Calculated properties

VGa [No. 63] by BEEF-vdW => electronic density of states near the Fermi level (within about 0.2 eV) 0.580 states/eV per atom, average electron speed at the Fermi level 2.822 10⁵ m/s
W8Hg [No. 139], +2.4% axial strain in the [001] direction by DFT (r2SCAN) => electronic density of states near the Fermi level (within about 0.2 eV) 0.706 states/eV per atom, E(ε) − E(0) 9.118 meV per atom, axial stress under uniaxial loading (tensile positive) 7.404 GPa
Hf6Ga2C [No. 123], at the lattice parameters of Ti6Ga2C by DFT (r2SCAN) => electronic density of states near the Fermi level (within about 0.2 eV) 0.564 states/eV per atom
MoPt2 [No. 227] by MS2 (remark: doubtful) => electronic density of states near the Fermi level (within about 0.2 eV) 0.445 states/eV per atom